We ran DFT-HSE06 on KCN$_5$O$_2$ in Cc, #9 and found that its calculated minimum direct energy gap is 4.330 eV. We ran revPBE0 on InGaAl5P7 in R3m (-1% biaxial strain in the (0001) plane) and found that its calculated minimum direct energy gap is 3.194 eV, its strain energy per atom is 2.569 meV atom⁻¹ and its mean in-plane stress (negative in compression) is -1.949 GPa. We ran SCAN+rVV10 on SnGaSiN$_3$ in Cc, #9 and found that its median optical excitation energy is 5.774 eV. We ran BEEF-vdW on anticotunnite Mg$_2$Si (under uniaxial strain of -1.6% in the [001] direction) and found that its N(E) within ~0.4 eV of E$_F$ is 0.201 states/eV per atom, its strain energy per atom is 1.822 meV atom⁻¹ and its uniaxial normal stress (compression negative) is -1.920 GPa. When Ti$_4$Se$_6$TeS in P1, #1 is calculated with r²SCAN+D3(BJ), the calculated E$_{gap}$ is 0.00 eV. We ran DFT-r2SCAN on Ti$_2$Rh$_2$Co$_2$ZnAl in P4mm, #99 and found that its N(E) within ~0.4 eV of E$_F$ is 0.294 states/eV per atom, its spin polarization near the Fermi level is 57.20 %, its largest atomic spin magnetic moment is 1.049 Bohr magnetons and its total-energy difference E − E(ordered P$\bar{4}$m2) is -57.48 meV atom⁻¹. When Mn$_5$Co$_6$Si in Immm, #71 ((001)-plane biaxial strain: +3%) is calculated with MACE-MPA-0 (machine-learned potential), the atomic volume is 12.1 Å³ per atom. We ran DFT-r2SCAN on VPt$_7$ in Fm$\bar{3}$m, #225 (under 2 GPa pressure) and found that its N(E) within ~0.2 eV of E$_F$ is 1.273 states/eV per atom, its spin polarization near the Fermi level is 28.86 % and its largest atomic spin magnetic moment is 1.954 Bohr magnetons.